Relaxed structures from a DFT study of O on As's site at the B core of the 90° Shockley partial in BAs (F-43m)

They can include metastable forms and reference structures, such as a clean host or a free molecule. Learned potentials proposed many of the starting structures, and made any amorphous part.

The defect in the dipole's cell (As287B288O, charge -1), relaxed in r2SCAN:
576
Lattice="16.5858 -16.6472 0.0114 18.557 16.6472 -0.0169 0 0 13.5337" pbc="T T T"
As 17.342 -14.204 0.039
B 19.255 -13.496 0.037
As 13.289 -11.443 0.027
As 19.163 -11.425 0.025
B 15.241 -10.736 0.028
B 21.083 -10.714 0.02
As 9.278 -8.684 0.025
As 15.203 -8.652 0.024
As 21.049 -8.657 0.015
B 17.163 -7.964 0.021
B 11.245 -7.949 0.024
As 17.179 -5.887 0.021
As 22.992 -5.922 0.004
As 11.251 -5.827 0.021
B 24.933 -5.262 0.014
B 7.255 -5.171 0.023
B 13.247 -5.159 0.028
B 19.143 -5.201 0.015
As 24.962 -3.217 0.014
As 30.648 -3.215 0.002
As 7.18 -3.08 0.024
As 13.319 -3.068 0.031
As 19.226 -3.127 0.017
B 26.903 -2.597 0.029
B 3.207 -2.435 0.036
B 15.339 -2.405 0.025
B 21.194 -2.443 0.009
As 21.385 -0.369 0.007
As 32.369 -0.371 0.02
As 15.557 -0.331 0.025
B 30.425 0.299 0.02
B 17.554 0.357 0.022
As 17.803 2.428 0.01
As 30.001 2.368 0.023
As 6.506 2.48 0.015
B 19.792 3.116 0.012
B 31.942 3.126 0.021
As 25.847 5.11 -0.009
As 19.896 5.192 0.009
As 14.092 5.252 -0.004
B 27.839 5.834 0.004
B 16.034 5.917 0.002
B 21.878 5.872 0.011
As 16.058 7.974 0.004
As 21.907 7.958 0.01
B 12.196 8.644 -0.007
B 23.876 8.65 0.01
B 17.998 8.665 0.006
As 12.186 10.68 -0.002
As 17.976 10.734 0.008
As 23.855 10.748 0.011
B 14.108 11.382 -0.006
B 19.913 11.431 0.01
As 19.833 13.506 0.014
B 15.948 14.183 0.006
As 2.993 -0.343 0.08
B 1.009 0.355 0.06
B 6.738 0.394 0.079
B 11.674 0.623 0.133
As 27.136 -0.594 0.163
B 10.047 0.735 0.521
As 9.386 2.468 1.54
As 29.431 -0.54 1.586
As 14.413 -14.216 1.725
B 16.34 -13.501 1.726
As 16.241 -11.428 1.718
As 22.057 -11.417 1.704
B 12.254 -10.783 1.715
B 18.178 -10.732 1.715
As 12.232 -8.669 1.712
As 18.141 -8.66 1.71
As 23.942 -8.667 1.681
B 8.287 -7.966 1.717
B 14.207 -7.965 1.716
B 20.083 -7.966 1.706
B 25.878 -8.003 1.69
As 25.872 -5.974 1.696
As 14.221 -5.867 1.719
As 20.098 -5.9 1.705
As 8.276 -5.836 1.718
B 27.806 -5.327 1.71
B 16.206 -5.191 1.714
B 22.047 -5.22 1.697
B 10.249 -5.074 1.698
As 27.805 -3.306 1.724
As 22.116 -3.151 1.7
As 4.225 -3.116 1.729
As 16.287 -3.11 1.717
As 10.245 -2.916 1.674
B 29.696 -2.565 1.689
B 24.068 -2.488 1.706
B 6.174 -2.389 1.747
B 18.279 -2.426 1.71
B 12.327 -2.332 1.708
As 18.47 -0.351 1.716
As 24.212 -0.401 1.689
As 12.618 -0.257 1.749
B 20.464 0.335 1.706
B 26.197 0.275 1.739
B 33.244 0.346 1.718
B 14.659 0.401 1.722
As 26.737 2.3 1.713
As 3.656 2.445 1.721
As 20.742 2.405 1.703
As 14.915 2.469 1.695
B 28.872 2.971 1.7
B 16.88 3.138 1.7
B 22.78 3.071 1.701
B 5.546 3.168 1.71
B 11.212 3.308 1.669
As 28.828 5.11 1.697
As 16.975 5.211 1.697
As 22.858 5.159 1.701
As 11.216 5.317 1.684
B 24.861 5.823 1.7
B 7.382 5.939 1.652
B 13.155 5.948 1.687
B 18.936 5.895 1.699
As 24.875 7.945 1.7
As 13.162 7.984 1.689
As 18.968 7.97 1.7
B 15.094 8.666 1.695
B 20.925 8.66 1.701
As 15.071 10.721 1.697
As 20.904 10.741 1.704
B 16.993 11.424 1.699
B 22.855 11.446 1.705
As 16.917 13.49 1.7
B 18.828 14.2 1.705
As 18.623 16.291 1.719
B 3.957 0.364 1.778
As 6.01 -0.297 1.859
B 8.396 3.199 3.291
As 8.357 5.247 3.316
As 17.334 -14.207 3.419
B 19.25 -13.499 3.416
As 13.281 -11.452 3.406
As 19.158 -11.432 3.405
B 15.235 -10.743 3.406
B 21.081 -10.732 3.396
As 9.275 -8.688 3.405
As 15.201 -8.66 3.404
As 21.044 -8.672 3.393
B 11.242 -7.951 3.397
B 17.16 -7.969 3.401
B 22.975 -7.989 3.376
As 17.179 -5.891 3.4
As 22.976 -5.944 3.385
As 11.241 -5.826 3.392
B 24.912 -5.304 3.382
B 13.236 -5.151 3.408
B 19.141 -5.203 3.396
B 7.28 -5.134 3.418
As 24.937 -3.276 3.389
As 30.626 -3.195 3.407
As 19.225 -3.13 3.397
As 7.236 -3.014 3.429
As 13.284 -3.05 3.418
B 26.85 -2.605 3.402
B 3.189 -2.441 3.418
B 15.32 -2.402 3.409
B 21.192 -2.446 3.395
B 9.294 -2.172 3.421
As 21.38 -0.371 3.407
As 32.278 -0.378 3.374
As 2.963 -0.349 3.434
As 15.525 -0.328 3.429
B 23.364 0.286 3.417
B 30.263 0.295 3.361
B 0.981 0.352 3.421
B 17.538 0.357 3.411
As 17.798 2.429 3.395
As 23.722 2.351 3.419
As 29.969 2.371 3.382
As 6.514 2.492 3.409
As 12.1 2.603 3.389
B 25.813 3 3.426
B 19.79 3.116 3.392
B 31.924 3.114 3.388
B 14.051 3.214 3.388
As 25.842 5.117 3.41
As 19.895 5.194 3.391
As 14.094 5.258 3.384
B 27.837 5.833 3.394
B 16.037 5.919 3.389
B 21.88 5.874 3.39
B 10.262 5.963 3.372
As 10.254 7.989 3.378
As 16.057 7.977 3.388
As 21.909 7.963 3.391
B 12.197 8.641 3.385
B 17.996 8.665 3.391
B 23.883 8.659 3.391
As 12.184 10.673 3.389
As 17.97 10.734 3.392
As 23.87 10.765 3.395
B 14.097 11.395 3.392
B 19.905 11.428 3.395
As 19.82 13.502 3.396
B 15.931 14.186 3.388
O 9.376 -0.756 3.489
As 26.616 -0.591 3.513
B 12.124 0.601 3.486
B 6.921 0.464 3.642
B 8.551 0.079 4.258
As 9.294 2.395 4.916
B 7.385 5.928 5.024
As 14.384 -14.221 5.107
B 16.323 -13.512 5.107
As 16.231 -11.436 5.1
As 22.052 -11.412 5.088
B 12.277 -10.753 5.096
B 18.171 -10.74 5.096
As 12.247 -8.656 5.09
As 18.134 -8.668 5.092
As 23.943 -8.672 5.059
B 8.283 -7.981 5.1
B 14.215 -7.958 5.093
B 20.075 -7.977 5.085
B 25.874 -7.992 5.076
As 25.866 -5.963 5.082
As 8.274 -5.863 5.103
As 14.229 -5.868 5.091
As 20.087 -5.913 5.086
B 27.802 -5.306 5.086
B 16.211 -5.191 5.09
B 22.031 -5.242 5.079
B 10.257 -5.141 5.095
As 27.78 -3.275 5.087
As 22.091 -3.185 5.085
As 4.201 -3.138 5.109
As 16.295 -3.113 5.09
As 10.254 -3.036 5.099
B 24.034 -2.571 5.086
B 29.642 -2.499 5.09
B 6.126 -2.4 5.112
B 12.294 -2.356 5.126
B 18.285 -2.426 5.088
As 24.281 -0.548 5.091
As 18.477 -0.351 5.091
As 29.435 -0.414 5.092
B 20.456 0.341 5.087
B 27.505 0.297 5.086
B 33.175 0.341 5.1
B 3.851 0.363 5.128
B 14.581 0.402 5.121
As 26.976 2.336 5.086
As 3.649 2.45 5.094
As 20.729 2.411 5.087
As 14.903 2.465 5.093
B 16.875 3.133 5.088
B 22.748 3.088 5.086
B 28.945 3.078 5.087
B 5.544 3.184 5.089
B 11.159 3.225 5.074
As 16.973 5.208 5.083
As 22.846 5.17 5.085
As 28.875 5.165 5.084
As 11.196 5.266 5.066
B 24.845 5.846 5.085
B 13.139 5.923 5.077
B 18.935 5.89 5.084
As 13.156 7.965 5.075
As 18.965 7.965 5.083
As 24.866 7.951 5.085
B 15.089 8.657 5.079
B 20.922 8.651 5.085
As 15.068 10.713 5.08
As 20.897 10.732 5.085
B 16.988 11.426 5.083
B 22.845 11.429 5.088
As 16.911 13.499 5.085
B 18.827 14.201 5.09
As 18.606 16.29 5.098
As 5.798 -0.314 5.174
As 12.424 -0.262 5.258
As 8.658 -0.327 6.439
B 8.387 3.212 6.625
B 9.12 -2.372 6.738
As 26.604 -0.589 6.652
B 25.812 2.999 6.746
As 8.341 5.253 6.702
B 10.255 5.956 6.749
As 17.334 -14.207 6.799
B 19.248 -13.501 6.794
As 13.28 -11.449 6.794
As 19.158 -11.43 6.787
B 15.235 -10.741 6.793
B 21.077 -10.719 6.774
As 9.278 -8.693 6.793
As 15.2 -8.657 6.788
As 21.041 -8.665 6.775
B 11.252 -7.973 6.783
B 17.16 -7.967 6.785
B 22.973 -7.986 6.755
As 11.262 -5.868 6.772
As 17.177 -5.89 6.785
As 22.975 -5.942 6.768
B 24.911 -5.302 6.781
B 7.243 -5.191 6.795
B 13.252 -5.174 6.783
B 19.14 -5.204 6.78
As 24.936 -3.276 6.782
As 30.625 -3.196 6.776
As 7.172 -3.106 6.797
As 13.327 -3.083 6.783
As 19.221 -3.13 6.783
B 26.848 -2.603 6.77
B 3.201 -2.436 6.807
B 15.343 -2.412 6.779
B 21.189 -2.447 6.777
As 21.373 -0.372 6.772
As 32.274 -0.378 6.821
As 2.99 -0.344 6.838
As 15.559 -0.336 6.785
B 23.357 0.285 6.761
B 30.259 0.296 6.826
B 0.995 0.353 6.812
B 6.745 0.375 6.845
B 17.553 0.354 6.775
As 23.72 2.35 6.755
As 17.801 2.425 6.781
As 29.969 2.372 6.795
As 6.518 2.469 6.769
As 12.082 2.574 6.791
B 19.79 3.114 6.781
B 31.924 3.116 6.789
B 14.015 3.192 6.78
As 25.842 5.116 6.76
As 14.087 5.242 6.772
As 19.894 5.19 6.778
B 27.837 5.83 6.775
B 16.029 5.913 6.774
B 21.876 5.868 6.78
As 10.251 7.986 6.755
As 16.055 7.973 6.772
As 21.903 7.953 6.779
B 12.195 8.639 6.762
B 23.871 8.641 6.78
B 17.996 8.664 6.773
As 12.182 10.672 6.761
As 17.972 10.735 6.774
As 23.849 10.735 6.781
B 14.095 11.394 6.765
B 19.909 11.431 6.778
As 19.827 13.506 6.783
B 15.928 14.186 6.778
B 11.592 0.597 7.072
B 9.947 0.555 7.752
As 9.338 2.531 8.285
As 23.938 -8.658 8.439
B 10.276 -5.141 8.442
As 27.804 -3.303 8.45
As 10.293 -3.032 8.398
B 26.196 0.274 8.432
B 5.531 3.189 8.448
B 11.182 3.314 8.446
B 7.374 5.954 8.398
As 14.414 -14.214 8.489
B 16.34 -13.5 8.489
As 16.241 -11.427 8.484
As 22.05 -11.403 8.457
B 12.256 -10.787 8.486
B 18.179 -10.731 8.479
As 12.235 -8.676 8.481
As 18.14 -8.659 8.476
B 8.288 -7.976 8.486
B 14.209 -7.968 8.482
B 20.083 -7.966 8.47
B 25.875 -7.997 8.46
As 25.871 -5.97 8.466
As 8.284 -5.853 8.48
As 14.225 -5.872 8.482
As 20.097 -5.899 8.473
B 27.806 -5.323 8.46
B 16.208 -5.192 8.478
B 22.046 -5.222 8.464
As 22.114 -3.151 8.471
As 4.233 -3.111 8.499
As 16.291 -3.112 8.48
B 29.696 -2.564 8.492
B 24.066 -2.488 8.466
B 6.187 -2.376 8.514
B 12.372 -2.354 8.46
B 18.281 -2.427 8.477
As 18.47 -0.352 8.479
As 24.208 -0.402 8.488
As 12.727 -0.279 8.525
B 20.462 0.334 8.477
B 33.245 0.347 8.477
B 3.961 0.371 8.542
B 14.69 0.373 8.489
As 26.737 2.299 8.46
As 14.912 2.448 8.468
As 20.743 2.404 8.471
As 3.65 2.451 8.477
B 28.872 2.971 8.476
B 16.872 3.131 8.471
B 22.78 3.069 8.473
As 28.829 5.108 8.473
As 16.972 5.203 8.465
As 22.858 5.158 8.47
As 11.21 5.318 8.454
B 24.861 5.819 8.471
B 13.148 5.945 8.458
B 18.933 5.893 8.467
As 24.876 7.94 8.47
As 13.161 7.981 8.458
As 18.967 7.968 8.466
B 15.092 8.665 8.461
B 20.924 8.66 8.468
As 15.071 10.719 8.461
As 20.905 10.742 8.471
B 16.992 11.423 8.465
B 22.858 11.449 8.473
As 16.916 13.491 8.466
B 18.826 14.2 8.469
As 18.624 16.293 8.471
As 29.434 -0.54 8.602
As 6.018 -0.276 8.63
As 9.853 -0.248 9.78
As 27.142 -0.593 10.004
B 8.353 3.277 10
B 22.985 -7.976 10.143
B 26.902 -2.596 10.145
B 9.399 -2.305 10.086
As 12.039 2.495 10.127
As 14.073 5.218 10.147
As 8.338 5.298 10.073
B 10.254 5.98 10.133
As 10.254 8.002 10.145
B 12.196 8.651 10.148
As 17.341 -14.202 10.182
B 19.254 -13.49 10.18
As 13.29 -11.444 10.177
As 19.162 -11.423 10.171
B 15.242 -10.736 10.175
B 21.084 -10.72 10.16
As 9.278 -8.692 10.175
As 15.204 -8.654 10.174
As 21.05 -8.66 10.16
B 11.247 -7.958 10.17
B 17.163 -7.964 10.17
As 17.18 -5.887 10.17
As 22.991 -5.923 10.155
As 11.253 -5.84 10.159
B 24.932 -5.262 10.152
B 13.246 -5.16 10.176
B 19.143 -5.201 10.166
B 7.304 -5.117 10.179
As 24.961 -3.215 10.158
As 30.649 -3.213 10.18
As 13.308 -3.064 10.18
As 19.227 -3.127 10.168
As 7.29 -2.979 10.176
B 3.193 -2.436 10.181
B 15.337 -2.406 10.177
B 21.194 -2.444 10.167
As 21.384 -0.37 10.175
As 32.373 -0.37 10.176
As 2.97 -0.342 10.191
As 15.561 -0.332 10.198
B 23.367 0.28 10.211
B 30.429 0.299 10.168
B 0.998 0.356 10.175
B 11.791 0.413 10.19
B 17.553 0.354 10.183
As 23.726 2.345 10.186
As 17.806 2.427 10.161
As 30.002 2.368 10.155
As 6.472 2.557 10.158
B 25.819 2.981 10.19
B 19.794 3.116 10.16
B 31.943 3.125 10.159
B 13.988 3.154 10.151
As 25.847 5.107 10.18
As 19.899 5.194 10.157
B 27.839 5.83 10.166
B 16.02 5.898 10.153
B 21.883 5.877 10.158
As 16.051 7.962 10.152
As 21.914 7.968 10.158
B 17.992 8.658 10.157
B 23.89 8.666 10.158
As 12.188 10.685 10.15
As 17.971 10.729 10.157
As 23.883 10.778 10.159
B 14.109 11.384 10.162
B 19.907 11.428 10.16
As 19.825 13.503 10.16
B 15.949 14.184 10.16
B 6.906 0.559 10.44
B 8.553 0.555 11.111
As 9.198 2.52 11.672
As 23.947 -8.657 11.834
B 25.879 -7.976 11.845
B 22.041 -5.228 11.849
As 10.29 -2.999 11.835
As 14.906 2.451 11.844
B 16.873 3.129 11.848
B 11.136 3.201 11.802
As 16.973 5.204 11.846
As 11.182 5.255 11.816
B 7.385 5.941 11.8
B 13.129 5.914 11.833
B 18.935 5.89 11.849
As 13.151 7.962 11.837
As 18.967 7.966 11.848
B 15.09 8.645 11.844
As 15.076 10.697 11.845
As 20.903 10.737 11.85
B 16.995 11.418 11.849
As 14.411 -14.217 11.876
B 16.34 -13.502 11.876
As 16.241 -11.428 11.869
As 22.048 -11.393 11.863
B 12.28 -10.749 11.869
B 18.179 -10.732 11.865
As 18.14 -8.66 11.862
As 12.247 -8.649 11.865
B 8.288 -7.972 11.866
B 14.216 -7.954 11.866
B 20.082 -7.97 11.855
As 14.229 -5.864 11.867
As 20.096 -5.906 11.856
As 25.877 -5.94 11.85
As 8.286 -5.848 11.867
B 27.815 -5.292 11.852
B 16.212 -5.189 11.863
B 10.269 -5.12 11.856
As 27.812 -3.258 11.854
As 22.114 -3.17 11.853
As 4.218 -3.126 11.865
As 16.296 -3.111 11.865
B 24.051 -2.503 11.854
B 29.687 -2.502 11.857
B 6.154 -2.372 11.864
B 18.285 -2.425 11.86
B 12.338 -2.343 11.893
As 24.36 -0.482 11.857
As 18.483 -0.35 11.865
As 29.58 -0.398 11.86
As 5.793 -0.286 11.935
B 20.461 0.34 11.86
B 27.582 0.269 11.853
B 33.28 0.347 11.868
B 3.844 0.37 11.899
B 14.601 0.381 11.892
As 26.989 2.305 11.854
As 20.735 2.411 11.854
As 3.646 2.459 11.865
B 22.755 3.089 11.854
B 28.957 3.067 11.855
B 5.534 3.21 11.863
As 22.85 5.171 11.852
As 28.881 5.159 11.853
B 24.849 5.844 11.851
As 24.872 7.954 11.851
B 20.925 8.656 11.85
B 22.854 11.44 11.85
As 16.927 13.49 11.851
B 18.839 14.201 11.855
As 18.66 16.296 11.865
As 12.554 -0.255 11.951
As 8.643 -0.287 13.102
B 8.376 3.222 13.431
B 22.985 -7.974 13.53
B 9.138 -2.321 13.467
B 23.367 0.28 13.501
As 23.726 2.347 13.522
As 12.109 2.611 13.524
B 25.819 2.983 13.517
B 14.038 3.207 13.525
As 8.343 5.263 13.491
B 10.26 5.952 13.511
As 10.255 7.986 13.518
